HSE06 on r2SCAN geometries predicts that Bi-doped AlN (P63mc, 2.78% of N sites substituted, 1.3×10²¹ cm⁻³) (periodic dopants in the neutral charge state, lattice vectors of the r2SCAN-relaxed undoped host, spin-orbit effects omitted) (remark: not checked against measurements; other states lie between the host-like edges) has a theoretical gap between the doped cell's filled and empty bands (at the sampled k-points) of 3.125 eV.

r2SCAN + Kubo-Greenwood on PBEsol geometries gives random substitution of rhodium by ruthenium in Rh in Fm-3m (mean over directions with stationary atoms, 25.0 defects for every 100 sites of the host lattice) a residual resistivity of 8.6 μΩ cm and a residual resistivity per defect concentration of 0.34 μΩ cm per % of sites.

r2SCAN ΔSCF on r2SCAN+rVV10 geometries predicts that a C atom (bonded to 2 H, N and C; one of 4 alike) of intact adsorbed SiH2(NEt2)2 on OH-terminated m-ZrO2(-111) (4.5 bridging OH nm⁻²) (θ = 0.75 nm⁻²) (remark: not checked against measurements; a bond of the surface opens) has a core-level C 1s binding-energy shift (relative to C bonded to 2 H, N and C in gaseous SiH2(NEt2)2) of -1.23 eV, an initial-state part of the C 1s shift (relative to C bonded to 2 H, N and C in gaseous SiH2(NEt2)2) of 0.00 eV and a final-state (screening) part of the C 1s shift (relative to C bonded to 2 H, N and C in gaseous SiH2(NEt2)2) of -1.23 eV.

r2SCAN+rVV10 with PBEsol's Born charges and ε∞ predicts that perovskite SrZrO3 with K substituting for 2 Sr and 1 missing O per 8 formula units (stress-free Pm cell, most stable ordering found, pseudocubic frame with a ≤ b ≤ c, single-domain state at 0 K, strain held fixed) (remark: this method missed its lab check; the cell is polar, so this may be a frozen ferroelectric's response) has a mean static permittivity of 32.3, a static permittivity along a of 33.9, a static permittivity along b of 31.4 and a static permittivity along c of 31.6.

dielectric-dependent range-separated hybrid r2SCAN gives an adatom of Ge on free-standing monolayer h-BN a most stable charge with Fermi level in mid gap of 0.00 e, a highest stable charge of 1 e and a lowest stable charge of -1 e.

r2SCAN-D4/SMD//B3LYP-D4 predicts that water-induced Si–N bond scission in aqueous SiF3-NHCH3 (a molecular model of SiCN) (associative reaction in pure water with 3 more waters included explicitly) (remark: this method missed its lab check; ωB97M-V's Si-N barriers are far below those from measured etch rates) has a Gibbs energy barrier at 25 °C (largest rise from the reactants or any minimum reached first) of 45.8 kJ/mol and a log10 of the Eyring rate per bond in s⁻¹ (25 °C, in pure water) of 4.8.

optB88-vdW//rev-vdW-DF2 predicts that the reaction Ir(hfac)(CO)2* → Ir(CO)2* + hfac* on Ir(100) (hfac: hexafluoroacetylacetonate) (remark: this method puts whole depositions too far uphill) has a reaction energy (each species adsorbed separately) of -0.66 eV.

HISS gives substitutional Sn on the Si site complexed with substitutional F on the O site in quartz (O2Si) in P3_221 (net magnetization 0 μB (q = +1), 1 μB (q = 0), metastable geometry for q = +1) (remark: it has rearranged away from the named sites) a mass-weighted displacement ΔQ between the charge states (+1/0) of 8.99 amu^½ Å and a largest displacement of an atom between the charge states (+1/0) of 0.67 Å.

RPBE on r2SCAN geometries gives Bi interstitial in a-Ta50C25N25 (relaxed from the largest voids, site-averaged) (remark: the same calculation in r2SCAN missed its lab check; a learned potential made the glass; other atoms move most in some hops; single hops understate the barrier to diffusion) a barrier of the easiest single hop of 3.33 eV.

ωB97X-D3(BJ) predicts that the protonolysis channel of the gas-phase RuCl4 + (CH3)3CNH2 reaction leading to Ru((CH3)3CNH)Cl3 + HCl (remark: a ground state's spin is unsure) has an activation entropy at 298 K and 1 bar (from separated reactants, singlet path) of -180.4 J/(mol K) and a zero-point contribution to the activation enthalpy (from separated reactants, singlet path) of -5.6 kJ/mol.

HSE06 on r2SCAN geometries gives a Zn atom (bonded to 5 O; 3.31 Å from the defect) at an O vacancy (charge +2; the missing O was bonded to 1 In, 1 Ga and 1 Zn; nearest metals Ga at 1.8 Å, Zn at 2.1 Å, In at 2.4 Å, Zn at 3.3 Å and In at 3.4 Å) in amorphous phase of In-Ga-Zn-O with 5:1:3 cation stoichiometry (remark: such values missed their lab check; a learned potential made the glass; the sign means little, as η is near 1) a quadrupole coupling C_Q of ⁶⁷Zn of -23.3 MHz.

r2SCAN molecular dynamics predicts that the recoil ejection of AlF3 from the surface of fluorinated Al2O3(1-102) (α phase) with 8.2 terminal and 8.2 bridging F atoms/nm² (collective outward surface-normal recoil of 9.952 eV on AlF3 with its co-shared ligands, 3 Al-O and 4 F-Al substrate bonds, Al 1.57 Å below the highest atom, 1.22 nm² cell, 0 K, one trajectory) (remark: may be off, as the trajectory didn't conserve energy well) has a gain in potential energy (at 12.6 fs) of 2.12 eV, a gain in potential energy (at 24.73 fs) of 3.81 eV, a gain in potential energy (at 42.53 fs) of 4.43 eV, a gain in potential energy (at 62.77 fs) of 6.01 eV, a gain in potential energy (at 89.35 fs) of 6.11 eV and a gain in potential energy (at 121.43 fs) of 7.03 eV.